Q: What does LAK on r2SCAN geometries give for an O atom (of a hydroxyl; neighbours Ga at 1.97 Å (which has 5 O), Ga at 2.03 Å (5 O); H at 0.976 Å; 0.98 Å from the defect) at interstitial H (charge +1; as a hydroxyl; nearest metals Ga at 2.5 Å, Ga at 2.5 Å, Ga at 2.7 Å, Ga at 2.7 Å and Ga at 2.8 Å) in In-Ga-Zn oxide (amorphous, 1:4:1 metal atomic ratio) (remark: such values missed their lab check; a learned potential made the glass)?
A: The ¹⁷O quadrupole coupling constant (C_Q) is -6.25 MHz and the quadrupole asymmetry parameter η is 0.45.

Q: What does LAK on r2SCAN geometries give for a Ga atom (neighbours O at 1.83, 1.86 and 1.90 Å; nearest metal Zn at 2.94 Å; 1.75 Å from the defect) with the most spin in its sphere at an O vacancy (charge +1; the missing O was bonded to 1 Ga and 3 Zn; nearest metals Ga at 1.7 Å, Zn at 1.8 Å, Zn at 2.6 Å, Zn at 2.6 Å and Zn at 3.5 Å) in Ga-Zn-O in the amorphous phase (Ga:Zn at. ratio 1:2) (remark: a learned potential made the glass; this form is never the stable one in HSE06)?
A: The integrated s spin density within the atom's PAW sphere is 0.095 electrons, the p-orbital spin population in the atom's PAW sphere is 0.101 electrons and the spin-up minus spin-down d occupation in the atom's PAW sphere is 0.007 electrons.

Q: What does one-shot HSE06 on r2SCAN+rVV10 orbitals and geometries give for free-standing GeO2 in the rutile structure (P42/mnm, (110) slab, thickness = 4 cation layers) (2×1 cell, with 2 × (O replaced by 2 F) on each face per 36 Å² cell) (remark: this method missed its lab check; the k-mesh can miss a band edge)?
A: The average bulk-referenced IP of the two surfaces is 10.57 eV.

Task: estimate the RPBE result for a single Ru adatom on Co(0001) with Au in a quarter of its top layer (remark: the added element's arrangement is assumed).
Answer: shortest interatomic distance to Co at the equilibrium adsorption site (lowest in energy) 2.40 Å, height h at the preferred adsorption site, above the top atom of the clean surface 1.30 Å, Bader charge at the most stable site 0.01 e and abs(μ_spin) on the adatom (Hirshfeld, lowest site) 2.06 μB